| formula | system | functional | remark | result |
|---|---|---|---|---|
| SiO₂/4H-SiC (polar faces) | Si atom (bonded to 1 O at 1.66 Å and 2 C at 1.88 Å; 1.8 Å from the defect's centre; 0.9 Å into the 4H-SiC from the interface at the Si face (0001) of 4H-SiC) at a C vacancy (charge 0; 1.3 Å into the 4H-SiC from the interface at the Si face (0001) of 4H-SiC) in a stack | r2SCAN ΔSCF on HSE06 geometries | atoms' shifts narrowly missed their lab check; one small model of the interface; atoms move off their sites; the frozen core made Si's shifts 12% too large in test molecules | core-level Si 2p binding-energy shift (relative to the mean line inside the 4H-SiC without the defect) 0.37 eV |
| Si(001)-supported HfO₂/SiO₂ containing La dopants | Si atom (bonded to 1 H at 1.49 Å and 3 O at 1.62 to 1.64 Å; bonded to the added H; 1.5 Å into the amorphous HfO2 from the SiO2/HfO2 interface nearest the channel's upper face) at an O vacancy with added H (charge +1; at the SiO2/HfO2 interface nearest the channel's upper face) in a stack | PBEsol ΔSCF on HSE06 geometries | atoms' shifts narrowly missed their lab check; one small model of the interface; includes a wider rearrangement of the stack; atoms move off their sites; a final state kept from drawing electrons into an empty level; the frozen core made Si's shifts 12% too large in test molecules | core-level Si 2p binding-energy shift (relative to the same atom without the defect) -0.12 eV; initial-state part of the Si 2p shift (relative to the same atom without the defect) -0.04 eV; final-state (screening) part of the Si 2p shift (relative to the same atom without the defect) -0.08 eV |
| orthorhombic Hf0.5Zr0.5O2(100) on amorphous SiO2 | Si atom (bonded to 4 O at 1.58 to 1.70 Å; 1.0 Å from the defect's centre; 1.0 Å into the amorphous SiO2 from the interface) at an O vacancy with added 2 H (charge +2; 0.7 Å into the amorphous SiO2 from the interface) in a stack | r2SCAN ΔSCF on HSE06 geometries | atoms' shifts narrowly missed their lab check; one small model of the interface; the alloy is an ordered stand-in; includes a wider rearrangement of the stack; the frozen core made Si's shifts 12% too large in test molecules | core-level Si 2p binding-energy shift (relative to the same atom without the defect) 0.69 eV |
| SiO2 on Si(111) | Si atom (bonded to 1 H at 1.47 Å and 3 O at 1.63 to 1.65 Å; 1.6 Å from the defect's centre; 2.6 Å into the amorphous SiO2 from the interface) at an O dangling bond (backed by one Si) (charge +1; 4.2 Å into the amorphous SiO2 from the interface) in a stack | r2SCAN ΔSCF on HSE06 geometries | atoms' shifts narrowly missed their lab check; one small model of the interface; atoms move off their sites; the defect has rebonded away from its first site; a final state kept from drawing electrons into an empty level; the frozen core made Si's shifts 12% too large in test molecules; includes this model's interface dipole; not converged with the cell's size | core-level Si 2p binding-energy shift (relative to the mean line inside the Si without the defect) 3.80 eV |
| film of SiO₂ on (110) Si₀.₇₅Ge₀.₂₅ fully strained to Si | Si atom (bonded to 4 O at 1.57 to 1.74 Å; 2.3 Å from the defect's centre; 2.3 Å into the amorphous SiO2 from the interface) at interstitial H (charge +1; 1.2 Å into the amorphous SiO2 from the interface) in a stack | r2SCAN ΔSCF on HSE06 geometries | atoms' shifts narrowly missed their lab check; one small model of the interface; the frozen core made Si's shifts 12% too large in test molecules; includes this model's interface dipole | core-level Si 2p binding-energy shift (relative to the mean line inside the Si0.75Ge0.25 without the defect) 4.88 eV |
| SiO₂/Si₃N₄ stack | Si atom (bonded to 2 O at 1.68 to 1.69 Å, 1 N at 1.71 Å and 1 Si at 2.36 Å; 1.4 Å from the defect's centre; 0.3 Å into the amorphous SiO2 from the interface) at an O vacancy (charge -2; 0.4 Å into the amorphous SiO2 from the interface) in a stack | HSE06 ΔSCF | atoms' shifts narrowly missed their lab check; one small model of the interface; the carrier is trapped on other atoms nearby; the frozen core made Si's shifts 12% too large in test molecules; includes this model's interface dipole | core-level Si 2p binding-energy shift (relative to the mean line inside the amorphous Si3N4 without the defect) -1.88 eV |
| SiO₂ on InGaZnO₄ (both amorphous, model 2) | Si atom (bonded to 4 O at 1.61 to 1.64 Å; 6.1 Å from the defect's centre; 1.1 Å into the amorphous SiO2 from the interface) at an O vacancy with added H (charge +3; 0.6 Å into the amorphous InGaZnO4 from the interface) in a stack | HSE06 ΔSCF | atoms' shifts narrowly missed their lab check; one small model of the interface; includes a wider rearrangement of the stack; atoms move off their sites; the passivant doesn't stay bonded at the defect; the frozen core made Si's shifts 12% too large in test molecules | core-level Si 2p binding-energy shift (relative to the same atom without the defect) 0.94 eV |
| zircon-type HfSiO₄ | antisite silicon on the hafnium sublattice paired with fluorine replacing oxygen (Si_Hf–F_O), charge -1, atom: Si with 3 O at 1.83 to 1.96 Å, part of the defect | HSE06 ΔSCF on r2SCAN geometries | such values missed their lab check; the frozen core may make Si's shifts 10 to 20% too large | core-level Si 2p binding-energy shift (relative to the perfect crystal) -1.41 eV |
| 4H-SiC | carbon self-interstitial paired with gallium replacing silicon (Cᵢ–Ga_Si), 4H polytype, charge -1, on the Si site with 4 C at 1.88 to 1.89 Å and the C site with 4 Si at 1.88 to 1.90 Å, atom: Si with 5 C at 1.86 to 1.94 Å, 1.9 Å from the defect | r2SCAN ΔSCF | such values missed their lab check; the frozen core may make Si's shifts 10 to 20% too large | core-level Si 2p binding-energy shift (relative to the same site in the perfect crystal) -0.65 eV; core-level Si 2p binding-energy shift (relative to the mean over Si's sites in the perfect crystal) -0.63 eV; initial-state part of the Si 2p shift (relative to the same site in the perfect crystal) -0.59 eV; final-state (screening) part of the Si 2p shift (relative to the same site in the perfect crystal) -0.06 eV |
| Si₄O₅N₂/Si(001) stack | Si atom (bonded to 2 O at 1.64 to 1.67 Å, 1 N at 1.73 Å and 1 Si at 2.42 Å; 1.5 Å from the defect's centre; 1.5 Å into the amorphous Si4O5N2 from the interface) at an N vacancy (charge 0; spin moment 1 μB; 0.4 Å into the amorphous Si4O5N2 from the interface) in a stack | PBEsol ΔSCF on HSE06 geometries | atoms' shifts narrowly missed their lab check; one small model of the interface; the mean of any spin-split line; the frozen core made Si's shifts 12% too large in test molecules; includes this model's interface dipole | core-level Si 2p binding-energy shift (relative to the mean line inside the Si without the defect) 2.30 eV |
| HfO2/SiO2 on Si0.75Ge0.25(001) strained to Si | Si atom (bonded to 2 H at 1.48 to 1.49 Å, 1 O at 1.64 Å and 1 Ge at 2.38 Å; bonded to the added H; 0.2 Å into the amorphous SiO2 from the Si0.75Ge0.25/SiO2 interface at the channel's lower face) at interstitial H (charge 0; spin moment 1 μB; 1.4 Å into the amorphous SiO2 from the Si0.75Ge0.25/SiO2 interface at the channel's lower face) in a stack | r2SCAN ΔSCF on HSE06 geometries | atoms' shifts narrowly missed their lab check; one small model of the interface; the alloy is an ordered stand-in; the mean of any spin-split line; the frozen core made Si's shifts 12% too large in test molecules | core-level Si 2p binding-energy shift (relative to the same atom without the defect) 0.17 eV |
| SiO2 on the polar faces of GaN | added Si atom (bonded to 3 N at 1.69 to 1.72 Å; 1.3 Å into the GaN from the interface at the Ga face (0001) of GaN) at a Ga dangling bond (backed by three N) with Si in place of the Ga (charge +2; 1.3 Å into the GaN from the interface at the Ga face (0001) of GaN) in a stack | HSE06 ΔSCF | atoms' shifts narrowly missed their lab check; one small model of the interface; the frozen core made Si's shifts 12% too large in test molecules; includes this model's interface dipole | core-level Si 2p binding-energy shift (relative to the mean line inside the amorphous SiO2 without the defect) 0.93 eV |